Q: What does r2SCAN+rVV10 give for a bilayer of α-In2Se3-type In2S3 (fourfold side up) on α-In2Se3-type In2S3 (fourfold side down) sliding from AbBcA BaCcB to AbBcA CbAaC stacking (at -4% biaxial strain, sites lettered from the bottom, anions in capitals) (remark: not checked against measurements)?
A: The absolute value of the vacuum potential step across an isolated α-In2Se3-type In2S3 layer held at this lattice is 1.691 V, the 2D elastic stiffness c11 (single layer) is 109.4 N/m and the 2D elastic stiffness c12 (single layer) is 47.2 N/m.